DFT results

| crystal | system | functional | remark | lower limit of log10 of the uptake rate on NiSi(010) over that on SiO<sub>2</sub> at 150 °C | lower limit of log10 of the uptake rate on NiSi(010) over that on SiO<sub>2</sub> at 250 °C | lower limit of log10 of the uptake rate on NiSi(010) over that on SiO<sub>2</sub> at 350 °C | upper limit of the common logarithm of the ratio of the uptake rate on the (010) surface of NiSi to that on SiO<sub>2</sub> at 150 °C | upper limit of the common logarithm of the ratio of the uptake rate on the (010) surface of NiSi to that on SiO<sub>2</sub> at 250 °C | upper limit of the common logarithm of the ratio of the uptake rate on the (010) surface of NiSi to that on SiO<sub>2</sub> at 350 °C |
|---|---|---|---|---|---|---|---|---|---|
| bare NiSi(010), in the setting Pnma, whose b is the shortest axis versus amorphous SiO2 with 4.1 OH per nm² | initial uptake of HfCl4 after the inhibitor butanethiol (100 Pa; a full layer wherever it stays), precursor at 10 Pa | transition-state theory on rev-vdW-DF2//r2SCAN+rVV10 (no better than guessing on published processes) | this method missed its lab check on sticking probabilities; first steps on ideal surfaces, not a film's selectivity; one patch of a glass that a learned potential made; the limits are for a further step that takes 1 s or no time; the slab has a lower form; this approach missed its lab check on selectivity; uptake on NiSi(010) may be too low | -10.8 | -11.6 | -11.8 | -8.3 | -7.3 | -6.2 |